Simulation summary

When graphene-adsorbed O3 (free-standing sheet, no substrate) (coverage 0.77 per nm², intact) is calculated with r2SCAN+rVV10, the binding energy to the surface (negative if bound) is -0.38 eV.
When SiI3CH2CHCH2 adsorbed on Co/Si-terminated CoSi(100) is calculated with RPBE//rev-vdW-DF2 (remark: the same calculation in rev-vdW-DF2 missed its lab check), the ΔE_ads (negative for stable adsorption) is -0.53 eV and the E_f (vs. CH4(g), SiH4(g), HI(g), H2(g)) is 0.95 eV.
We ran rev-vdW-DF2 on MoO2Cl2 on Mo(321) with 10.8 preadsorbed O atoms per nm² (1.11 nm² cell) (remark: this method missed its lab check on clean surfaces; the layer rearranges into a higher form than its reference, and a lower one may exist; an adsorbed state may be short-lived) and found that its ΔE_ads (negative for stable adsorption) is -2.63 eV.
When cyclo[CH2CH2CH2CHCH] adsorbed on Si-terminated C49-TiSi2(021) (axes a < c < b) is calculated with rev-vdW-DF2 (remark: this method missed its lab check), the ΔE_ads (negative for stable adsorption) is -1.25 eV and the energy of formation from CH4(g) and H2(g) is 3.56 eV.